Computed values

α-Po(110) surface, 11.7 Å thick
functional: SOGGA
remark: doubtful
average DOS within approximately ±0.2 eV of the Fermi level: 0.547 states/eV per atom

tetragonal Ba₅Sr₄Mg(101) surface (P4/mmm, tetragonal), 17.2 Å thick
functional: DFT (r2SCAN)
average DOS within approximately ±0.2 eV of the Fermi level: 1.499 states/eV per atom

MoIr2, (001) film, about 11 Å thick ({0001} on the underlying hexagonal axes)
functional: vdW-DF2
average DOS within approximately ±0.2 eV of the Fermi level: 0.920 states/eV per atom

rhombohedral NbSeTe (R3m, rhombohedral), two-dimensional structure, N = 2 layers
functional: r2SCAN+SOC
average DOS within approximately ±0.2 eV of the Fermi level: 0.958 states/eV per atom

rhombohedral Ag₂Al₃ (R3̄m, rhombohedral)
functional: OFR2
average DOS within approximately ±0.2 eV of the Fermi level: 0.336 states/eV per atom

AgP2F12 (P-1), sheet, 1 layer
functional: rVV10
remark: doubtful: the average over energy may be far from the value at the Fermi level itself, and can even change the other way
average DOS within approximately ±0.2 eV of the Fermi level: 0.368 states/eV per atom

hexagonal SrCuGe(112̄0) surface (P6̄m2, hexagonal), 10.4 Å thick
functional: DFT (r2SCAN)
average DOS within approximately ±0.2 eV of the Fermi level: 0.648 states/eV per atom

tetragonal MgEr₂ (I4/mmm, tetragonal)
functional: hybrid DFT (HSE06)
average DOS within approximately ±0.2 eV of the Fermi level: 0.833 states/eV per atom
spin polarization P close to the Fermi level: -20.11 %
largest local spin magnetic moment μ_spin: 2.803 μB

tetragonal BaSrBiF₂ (I4mm, tetragonal)
functional: DFT (r2SCAN)
average DOS within approximately ±0.2 eV of the Fermi level: 0.161 states/eV per atom

orthorhombic Mo₆Ag(010) surface (Fmmm, orthorhombic), 11.0 Å thick
functional: DFT (PBEsol)
average DOS within approximately ±0.2 eV of the Fermi level: 0.766 states/eV per atom

Sr2Cu (I4/mcm), (101) surface, 5.1 Å film
functional: rev-vdW-DF2
average DOS within approximately ±0.2 eV of the Fermi level: 0.874 states/eV per atom

tetragonal Hf₂Ta₂NbC₅(001) surface (I4/mmm, tetragonal), 11.2 Å thick
functional: optB88-vdW
average DOS within approximately ±0.2 eV of the Fermi level: 0.319 states/eV per atom